Within r²SCAN+rVV10, EuCuGa2 (Cmcm) is found to have a net spin moment of 0.00 Bohr magnetons per atom.
monoclinic NiNaO2 was studied in DFT-HSE06, where its net spin moment equals 0.00 Bohr magnetons per atom.
Within DFT-r2SCAN, Sc3AgN (Imma) is found to have a net spin moment of 0.00 Bohr magnetons per atom.
Within r²SCAN+rVV10, La6GaSi2 (Immm) is found to have a net spin moment of 0.00 Bohr magnetons per atom.
monoclinic ZnAg2GeTe3Se (Cm) was studied in r²SCAN+rVV10, where its net spin moment equals 0.00 Bohr magnetons per atom.
Within DFT-r2SCAN, orthorhombic IrNiCa (Imma) (remark: the magnetic order is undecided) is found to have a net spin moment of 0.08 Bohr magnetons per atom.
Within DFT-r2SCAN, rhombohedral Mg3TeO6 (R3) is found to have a net spin moment of 0.00 Bohr magnetons per atom.
MnP-type SnPd was studied in DFT-r2SCAN, where its net spin moment equals 0.00 Bohr magnetons per atom.
orthorhombic Zn7Ni5La (Imm2) was studied in DFT-r2SCAN, where its net spin moment equals 0.00 Bohr magnetons per atom.
triclinic CdKGeAs2 (P-1) was studied in DFT-r2SCAN, where its net spin moment equals 0.00 Bohr magnetons per atom.
triclinic SnZr7Fe8Ca12Si4O48 (P-1) was studied in r²SCAN+U, where its net spin moment equals 0.00 Bohr magnetons per atom.
rhombohedral InIr4Sc3 (R-3m) was studied in DFT-r2SCAN, where its net spin moment equals 0.00 Bohr magnetons per atom.